We ran DFT (LDA) on K2ZrTaC6 (Fm-3m) (on the lattice of K2ZrTaO6) and found that its DOS within ~0.2 eV of EF is 0.523 states/eV per atom.
We ran vdW-DF-cx on UPd5Al2 (I4/mmm) and found that its DOS within ~0.2 eV of EF is 1.092 states/eV per atom, its spin polarization near EF is 78.85 % and its maximum local spin moment is 2.019 Bohr magnetons.
We ran HISS on Si₂C₃ (Imma) (using the Ge₂C₃ cell parameters) and found that its DOS within ~0.2 eV of EF is 0.178 states/eV per atom.
When GeSiCSn (Pmm2) is calculated with hybrid DFT (HSE06), the DOS within ~0.2 eV of EF is 0.091 states/eV per atom.
We ran TASK on rock-salt mercuric telluride (Fm3̄m) (pressure: 1 GPa) and found that its DOS within ~0.2 eV of EF is 0.551 states/eV per atom and its average band velocity magnitude at EF is 7.997 10⁵ m/s.
We ran DFT (r2SCAN) on γ-iron disilicide ([110]–[001] shear strain: +1.5%) and found that its DOS within ~0.2 eV of EF is 0.842 states/eV per atom, its average band velocity magnitude at EF is 4.240 10⁵ m/s, its total energy per atom referenced to zero strain is 0.454 meV per atom and its τ_shear is 0.725 GPa.
We ran DFT (LDA) on NbV₃ (P4/nmm) and found that its DOS within ~0.2 eV of EF is 1.496 states/eV per atom.
We ran SCAN on BeCu₂PbTe₄ (I4̄) and found that its DOS within ~0.2 eV of EF is 0.247 states/eV per atom.
We ran DFT-PBEsol on In2SnSe (Pmn21) and found that its DOS within ~0.2 eV of EF is 0.124 states/eV per atom.
We ran DFT (LDA) on Mo₅Fe₃ (Cmmm) and found that its DOS within ~0.2 eV of EF is 1.011 states/eV per atom, its spin polarization near EF is 33.26 % and its maximum local spin moment is 1.698 Bohr magnetons.
We ran DFT-PBEsol on Sc₂NbSb (P4/mmm) and found that its DOS within ~0.2 eV of EF is 1.156 states/eV per atom and its average band velocity magnitude at EF is 3.027 10⁵ m/s.
When In₃GaN₂As₂ (Pmm2) is calculated with DFT (LDA), the DOS within ~0.2 eV of EF is 0.162 states/eV per atom.
When Mo₂RhAl (P4/mmm) is calculated with DFT-PBEsol (remark: doubtful: the average over energy may be far from the value at the Fermi level itself, and can even change the other way), the DOS within ~0.2 eV of EF is 0.698 states/eV per atom.
When Cr₂TaMoC₄ (Pmm2) is calculated with DFT (r2SCAN), the DOS within ~0.2 eV of EF is 0.478 states/eV per atom.
We ran DFT (LDA) on Ti₄IrZn₃ (Pmmm) and found that its DOS within ~0.2 eV of EF is 0.866 states/eV per atom.
We ran DFT (r2SCAN) on W₃NP (I4/mcm) and found that its DOS within ~0.2 eV of EF is 0.402 states/eV per atom.
When LaPd (Cmcm) is calculated with HISS, the DOS within ~0.2 eV of EF is 0.575 states/eV per atom and the average band velocity magnitude at EF is 5.810 10⁵ m/s.
We ran DFT-PBEsol on TiCu2Al (P63/mmc) (-0.75% biaxial strain in the (0001) plane) and found that its DOS within ~0.2 eV of EF is 0.440 states/eV per atom, its total energy per atom referenced to zero strain is 1.825 meV per atom and its half-trace of the in-plane stress tensor (compression negative) is -2.457 GPa.
We ran DFT-PBEsol on TaNiSi2 (Cmcm) (remark: doubtful: it relaxed to a cell whose proportions differ from the given one's by over 8%) and found that its DOS within ~0.2 eV of EF is 0.456 states/eV per atom, its Hill shear modulus is 61.79 GPa, its Hill Young's modulus EH is 166.8 GPa, its νH is 0.350, its polycrystalline longitudinal sound velocity is 5.414 km/s and its shear sound speed (polycrystalline) is 2.600 km/s.
We ran hybrid DFT (HSE06) on Sc4AuCu2Ga (R-3m) and found that its DOS within ~0.2 eV of EF is 0.533 states/eV per atom, its Hill shear modulus is 47.75 GPa, its Hill Young's modulus EH is 122.6 GPa, its elastic tensor component C11 is 169.9 GPa, its elastic tensor component C12 is 63.32 GPa and its elastic tensor component C13 is 49.58 GPa.
We ran hybrid DFT (HSE06) on Hf2NbGe2 (P4/mbm) and found that its DOS within ~0.2 eV of EF is 0.314 states/eV per atom.
When Fe₃InSn₂ (P6/mmm) is calculated with WC (remark: not the ground state), the DOS within ~0.2 eV of EF is 0.587 states/eV per atom, the spin polarization near EF is -31.28 %, the maximum local spin moment is 1.780 Bohr magnetons and the element-resolved orbital moment for the most magnetic element is 0.087 Bohr magnetons.
We ran DFT (LDA) on ZrIn₃ (I4/mmm) and found that its DOS within ~0.2 eV of EF is 0.343 states/eV per atom and its average band velocity magnitude at EF is 6.423 10⁵ m/s.
When CoNi₃Al₄ (Pmmm) ((100) plane strained biaxially by -1%) is calculated with DFT-PBEsol, the DOS within ~0.2 eV of EF is 0.521 states/eV per atom, the total energy per atom referenced to zero strain is 1.176 meV per atom and the half-trace of the in-plane stress tensor (compression negative) is -1.469 GPa.